DFT-r2SCAN run on double perovskite OsInSr2O6 finished: calculated density = 7.28 g cm⁻³, energy relative to competing phases = -36 meV per atom, cohesive energy = 5.33 eV atom⁻¹
DFT-r2SCAN run on Hf(CN2)2 (Pbcn) finished: calculated density = 3.80 g cm⁻³, energy relative to competing phases = 25 meV per atom, cohesive energy = 6.45 eV atom⁻¹
DFT-HSE06 run on Mg2Pt3O8 (R-3m) finished: calculated Eg (direct) = 3.57 eV
r2SCAN+U run on Fe2BaO4 (#36) finished: net spin moment = 0.0 μ_B/atom
DFT-r2SCAN run on beta-PbO2 finished: E_form = -0.9 eV atom⁻¹ [observed: formation enthalpy -66 kcal/mol, or -0.954 eV/atom (plattnerite)]
DFT-r2SCAN run on Sn2CaSr2N2 (#11) finished: cell volume per atom = 24 A^3/atom
DFT-r2SCAN run on Tc2TiSb (#225) finished: calculated density = 9.70 g cm⁻³, energy relative to competing phases = -52 meV per atom, D(EF) = 0.51 per eV per atom
DFT-HSE06 run on alpha-V2Cu3O8 (remark: relaxed again to a b axis 7% longer than its try's) finished: frequency of the highest optical mode at Γ calculated with the HSE06 hybrid functional, neglecting LO–TO splitting = 941 cm⁻¹, maximum IR mode intensity calculated with HSE06 = 3186 km/mol per formula unit, HSE06 total integrated infrared absorption intensity per unit volume = 65.08 km/mol per Å³, strongest IR line intensity normalized to the sum of all IR intensities, calculated with HSE06 = 30 %, wavenumber of the most intense infrared band calculated with HSE06 = 711 cm⁻¹
Boltzmann equation in r2SCAN run on GdInO3 (P63cm) finished: coherence fraction κC/(κP + κC) at 300 K from r2SCAN BTE calculations = 4.46 %, r2SCAN BTE mode-averaged phonon linewidth normalized by frequency at 300 K = 1.93 %
DFT-r2SCAN run on PtNi4U (#216), (311) surface plane finished: γ_surf = 2.2 J m⁻²
r2SCAN+rVV10 run on Bi3YSe6 (#148), (21-34) surface plane finished: γ_surf = 0.5 J m⁻²
DFT-r2SCAN run on Cs4BaI5 (I4/m) finished: E_form = -1.7 eV atom⁻¹
r2SCAN+rVV10 run on ZnAgCl3 (#15) finished: net spin moment = 0.0 μ_B/atom
DFT-r2SCAN run on In2Pt2O7 (#227) finished: shear modulus μ = 110 GPa, elastic modulus = 283 GPa
DFT-HSE06 run on Ca2TaMoO6 (P21/c) finished: calculated electronic band gap = 2.2 eV
r2SCAN+rVV10 run on Pb2Sb2Te4S (#164) finished: bulk modulus B = 36 GPa